Computed values

compound & case & functional & remark & Mg 2p3/2 XPS peak position on a binding-energy scale zeroed at the adsorbate-free surface's vacuum level and calibrated with one measured line [eV] \\
\hline
MgO(111) (hydroxylated, bridging OH: 13.1 nm⁻²) & surface Mg atom (bonded to 5 O; 1.1 Å below the adsorbate-free surface's top heavy atom; one of 2 alike) beside intact adsorbed SiCl4, surface coverage 1.09 nm⁻² & HSE06 ΔSCF on r2SCAN+rVV10 geometries & its lab check passed, but had no case like this; its calibration, in a metal, may not carry over; a bond of the surface opens & 51.89 \\
β-Si3N4 (0001) with surface densities of 6.0 nm⁻² for NH2 and 6.0 nm⁻² for NH & Mg atom (in C5H5Mg; bonded to 2 C, and to 3 N of the surface) of the adsorbed product of the step N-H* + MgCp2 → N-Mg(C5H5)* + CpH, surface coverage 0.67 nm⁻² & PBEsol ΔSCF on r2SCAN+rVV10 geometries & its lab check passed, but had no case like this; its calibration, in a metal, may not carry over; the product may have lower forms & 53.79 \\